amorphous In-Ga-Zn oxide (In:Ga:Zn = 1:4:1), O atom (bonded to 3 Ga and 1 Zn; 2.85 Å from the defect) at an O vacancy holding two H (charge +2; as one H on metal and a hydroxyl; the missing O was bonded to 1 In, 1 Ga and 1 Zn; nearest metals Ga at 2.1 Å, Zn at 2.2 Å, In at 2.7 Å, Ga at 2.8 Å and Zn at 3.1 Å) by r2SCAN (remark: not checked against measurements; a learned potential made the glass; without the cell's charged background, about 0.2 eV higher per unit of positive charge; with the core hole its sign may differ) => initial-state O 1s binding-energy shift (relative to its element's mean in the defect-free film) 0.00 eV, initial-state O 1s binding-energy shift (relative to the same atom without the defect) 0.16 eV
a-InGaO (In:Ga = 2:1), O atom (bonded to 2 In and 1 Ga; to 3 In and 1 Ga without the defect; 2.52 Å from the defect) at an O vacancy (charge +2; the missing O was bonded to 3 In; nearest metals In at 2.3 Å, In at 2.6 Å, Ga at 2.9 Å, In at 3.3 Å and Ga at 3.4 Å) by r2SCAN (remark: not checked against measurements; a learned potential made the glass; without the cell's charged background, about 0.2 eV higher per unit of positive charge; with the core hole its sign may differ) => initial-state O 1s binding-energy shift (relative to its element's mean in the defect-free film) -0.14 eV, initial-state O 1s binding-energy shift (relative to the same atom without the defect) -0.16 eV
amorphous In-Ga-Zn oxide (In:Ga:Zn = 3:2:1), O atom (bonded to 4 In; 2.82 Å from the defect) at an O vacancy with two H 2.1 and 4.1 Å away (charge +2; as one H on metal and a hydroxyl; the missing O was bonded to 1 In and 2 Ga; the metals nearest to the vacant site are Ga at 2.4 Å, In at 2.5 Å, Ga at 2.6 Å, In at 3.2 Å and In at 3.3 Å) by r2SCAN (remark: not checked against measurements; a learned potential made the glass; without the cell's charged background, about 0.2 eV higher per unit of positive charge; with the core hole its sign may differ) => initial-state O 1s binding-energy shift (relative to its element's mean in the defect-free film) 0.77 eV, initial-state O 1s binding-energy shift (relative to the same atom without the defect) 0.30 eV